According to r2SCAN, Ca3PdZn8 (R-3m) has a G of 33.5 GPa, a modulus of elasticity of 86.5 GPa, a ν of 0.29, a theoretical density of 5.73 g cm⁻³, a bulk modulus of 68.1 GPa and a universal anisotropy of 0.30.

When TiZnO3 (R-3) is measured, the band gap is 3.06 eV and the band gap is 3.1 eV. According to GW (G0W0@r2SCAN), LiNbO3-type TiZnO₃ (R3c, #161) has a calculated smallest direct gap of 4.93 eV, a quasi-particle pole strength at the valence band top of 0.75, a quasiparticle renormalization factor Z at the CBM of 0.73, a calculated band gap in the presence of spin-orbit coupling of 4.86 eV and a calculated minimum vertical band gap in the presence of SOC of 4.92 eV.

According to r2SCAN, ordered BaPt₂Ga₁.₅Al₀.₅ (P4̄m2, #115) has a nearest-neighbour bond length d(Pt–Ga) of 2.56 Å, a nearest-neighbour bond length d(Pt–Al) of 2.58 Å and a nearest-neighbour bond length d(Ba–Pt) of 3.42 Å.

At the r2SCAN level, Zn₃PtY₃Ge₂ (P6̄2m, #189) shows an elastic tensor component C11 of 141 GPa, an elastic tensor component C12 of 39.5 GPa, an elastic tensor component C13 of 86.2 GPa, an elastic tensor component C33 of 150 GPa and an elastic tensor component C44 of 77.8 GPa.